DFT results

## c-indium sesquioxide, N(O)–Ga(In), charge +2, spin 1/2, on the In site with 6 O at a mean 2.19 Å, about C1 symmetry, nucleus: In with 5 O at 2.16 to 2.18 Å and 1 N at 2.54 Å, 2.54 Å from the atom with the most spin
DFT-HSE06 results
CQ(¹¹⁵In): 168 MHz
EFG asymmetry (Vxx − Vyy)/Vzz: 0.69
Voronoi spin population of the atom: -0.002 electrons
spin-up minus spin-down s occupation in the atom's PAW sphere: -0.002 electrons
site-projected net spin of p character (PAW sphere): -0.002 electrons